First-principles data

At the r2SCAN+U level, MnO2 (manganese(IV) oxide) [No. 12] shows a ΔHf of -1.8 eV per atom. In the lab, MnO2 (phase not stated) shows a formation enthalpy of -520.1 kJ/mol (298 K). According to r2SCAN+D4, SiPH6I [No. 36] has a ΔHf of -0.1 eV per atom. At the r2SCAN+rVV10 level, Au2IBr [No. 109] shows a ΔHf of 0.0 eV per atom. According to r2SCAN meta-GGA, Re5OsC2 [No. 164] has a ΔHf of 0.0 eV per atom. At the DFT (PBE) level, GdBS3 [No. 33] shows a ΔHf of -1.2 eV per atom. At the r2SCAN meta-GGA level, Sr3CaB8O16 [No. 2] shows a ΔHf of -2.9 eV per atom. At the r2SCAN+rVV10 level, Cu3Mn2O6 [No. 2] shows a ΔHf of -1.4 eV per atom. At the r2SCAN meta-GGA level, V2CoB6 [No. 166] shows a ΔHf of -0.5 eV per atom. According to HSE06 hybrid DFT, RbPbF3 (rubidium lead trifluoride) [No. 161] has a ΔHf of -2.5 eV per atom. At the rev-vdW-DF2 level, CsGeI3 (caesium germanium iodide) [No. 160] shows a ΔHf of -0.9 eV per atom. According to r2SCAN meta-GGA, double perovskite LiBa2ReO6 has a ΔHf of -2.6 eV per atom. At the r2SCAN+rVV10 level, BeCl2 (beryllium dichloride) [No. 14] shows a ΔHf of -1.7 eV per atom. Experiment gives BeCl2 (phase not stated) a formation enthalpy of -468.6 kJ/mol (298 K). According to r2SCAN+rVV10, NaTaCl6 (sodium hexachlorotantalate) [No. 84] has a ΔHf of -1.8 eV per atom. When NaTaCl6 (phase not stated) is measured, the formation enthalpy is -1288.6 kJ/mol (single crystal, 298 K). According to r2SCAN meta-GGA, LiVTc2O6 [No. 146] has a ΔHf of -2.0 eV per atom. According to r2SCAN meta-GGA, SrNi4Ge3 [P4/mmm] has a ΔHf of -0.3 eV per atom. At the r2SCAN meta-GGA level, CdTi2SnO6 [R-3] shows a ΔHf of -2.5 eV per atom. At the r2SCAN meta-GGA level, AuBe2 [No. 227] shows a ΔHf of -0.1 eV per atom. According to DFT (PBE), KCrVF6 [No. 216] has a ΔHf of -2.7 eV per atom. At the DFT (PBE) level, Ga4BiSb3 [No. 121] shows a ΔHf of -0.1 eV per atom. According to r2SCAN meta-GGA, TiFe2P [No. 225] has a ΔHf of -0.4 eV per atom. At the r2SCAN+D3 level, Mg(H5O2)F3·4H2O [P-1] shows a ΔHf of -1.5 eV per atom. According to r2SCAN meta-GGA, Tb5Ga3 [No. 140] has a ΔHf of -0.6 eV per atom. At the rev-vdW-DF2 level, HfTaC [P3m1] shows a ΔHf of -0.6 eV per atom. At the r2SCAN+U level, MnTiO2F4 [No. 1] shows a ΔHf of -2.8 eV per atom. At the r2SCAN+rVV10 level, Cs4Sn3I2Br10 [No. 8] shows a ΔHf of -1.3 eV per atom. According to DFT (PBEsol), VRuGe [F-43m] has a ΔHf of -0.1 eV per atom. At the r2SCAN meta-GGA level, V4NiP [No. 124] shows a ΔHf of -0.4 eV per atom. According to r2SCAN+rVV10, AlSeCl [No. 29] has a ΔHf of -1.4 eV per atom. According to r2SCAN meta-GGA, V4Ni2ZnB4 [No. 71] has a ΔHf of -0.7 eV per atom. At the r2SCAN+rVV10 level, CaNbO2N (calcium niobium oxynitride) [No. 24] shows a ΔHf of -2.6 eV per atom. At the r2SCAN meta-GGA level, MnUF6 [No. 148] shows a ΔHf of -3.6 eV per atom. According to r2SCAN+rVV10, Li2HfI6 [No. 5] has a ΔHf of -1.2 eV per atom.